Simulation summary

1T-SnS₂, 2D sheet, 3 ML; r²SCAN+rVV10; electron band mass 0.38 m₀
AuAsO₄ [I-4, no. 82]; PBEsol; electron band mass 1.89 m₀
Mg₂GeSe₄ [I-42m, no. 121]; LAK; electron band mass 0.74 m₀
Li₂SrPH [Cmcm, no. 63]; HSE06; electron band mass 0.78 m₀
Cu₄AlGa₂BS₈ [C2, no. 5]; r²SCAN; electron band mass 0.24 m₀
CuAg₃Cd₂I₈ [C2, no. 5]; GFN1-xTB (tight binding); electron band mass 0.48 m₀
Li₂ScInTe₄ [Fdd2, no. 43]; r²SCAN (remark: doubtful: the gap is so narrow that the bands may be inverted); electron band mass 0.15 m₀
K4AgAu3Zr2S8 [C2]; r²SCAN; electron band mass 0.35 m₀
In3GaPSb3 [Cm]; HSE06; electron band mass 0.03 m₀
MgBe₂Zn₂S₅ [R3m, no. 160]; r²SCAN+D3(BJ) (remark: doubtful); electron band mass 0.43 m₀
Ag₂CdGeS₄ [I-4, no. 82]; PBEsol; electron band mass 0.11 m₀
ordered PdGeS₂Te₀.₅Se₀.₅ [Cm, no. 8]; HSE06; electron band mass 0.37 m₀
Rb2InBiBrCl5 [P1]; r²SCAN; electron band mass 0.53 m₀
ordered GeSe₀.₅Te₀.₅ [Pmc2₁, no. 26]; MS2; electron band mass 0.24 m₀
WMo2S6 [Cm]; r²SCAN+D3(BJ) (remark: doubtful); electron band mass 0.59 m₀
Cs₂LiSb [Cmcm, no. 63]; r²SCAN; electron band mass 0.22 m₀